DFT results

With r²SCAN, we obtain for Rb2KIrH6 in Fm-3m, No. 225 a mean Bader basin volume (Rb) of 27.1 Å³, a mean Bader basin volume (K) of 21.1 Å³, a mean Bader basin volume (Ir) of 21.2 Å³ and a mean Bader basin volume (H) of 9.9 Å³.
Calculations on Sc2NbCu in P4/mmm with r²SCAN yield a permittivity at 633 nm (ε1) of -3.7 and a permittivity at 633 nm (ε2) of 21.
Calculations on Hf2TiC2 in Pmmn, No. 59 with r²SCAN yield a states at the Fermi level per eV per atom of its element (Hf 5d) of 0.30, a states at the Fermi level per eV per atom of its element (Ti 3d) of 1.09 and a states at the Fermi level per eV per atom of its element (C 2p) of 0.068.
Calculations on the 119Sn Mössbauer spectrum of Pd5Au6Sn in Immm, No. 71 with r²SCAN yield an isomer shift against CaSnO3 or SnO2 (Sn) of 1.72 mm/s, a quadrupole splitting (Sn) of -1.21 mm/s, a field gradient Vzz (Sn) of 14.5 ×10²¹ V/m² and a field gradient's asymmetry (Sn) of 0.14.
Calculations on ordered CrAs0.25P0.75 in Pmm2, No. 25 with r²SCAN yield a formation energy of -0.51 eV per atom.
With r²SCAN, we obtain for Ir6Al2B in Fm-3m, No. 225 an electrons per atom (filled shells, Ir 5d) of 7.9, a band centre from the Fermi level (filled shells, Ir 5d) of -3.26 eV, an electrons per atom (filled shells, Al 3p) of 2.1, a band centre from the Fermi level (filled shells, Al 3p) of -4.54 eV, an electrons per atom (filled shells, B 2p) of 2.6 and a band centre from the Fermi level (filled shells, B 2p) of -5.93 eV.
With r²SCAN+rVV10, we obtain for KNpTe2 in R-3m, No. 166 an electron effective mass of 0.43 electron masses.
With r²SCAN, we obtain for Pd4AuBi2 in C2/m, No. 12 a plasma frequency of 4.36 eV, a rms Fermi velocity of 5.53 ×10⁵ m/s, a resistivity times mean free path of 14.9 ×10⁻¹⁶ Ω m², a lowest plasma frequency of 3.39 eV, a highest plasma frequency of 4.82 eV and a resistivity times mean free path along best axis of 12.6 ×10⁻¹⁶ Ω m².
Calculations on KTl2AsCl6 in R-3 with r²SCAN+rVV10 yield a formation energy of -1.27 eV per atom.
With r²SCAN, we obtain for Au8In2Sn in Immm, No. 71 a states at the Fermi level of 0.28 per eV per atom.
With r²SCAN, we obtain for BaLa2VN4 in Cmcm, No. 63 a formation energy of -1.35 eV per atom.
Calculations on MnIn2SnO6 in R-3, No. 148 with r²SCAN+U yield a shear modulus of 56.4 GPa, a Young's modulus of 146 GPa, a Poisson ratio of 0.29, a density of 6.35 g/cm³, a hydrostatic bulk modulus of 101 GPa and a universal anisotropy index of 1.5.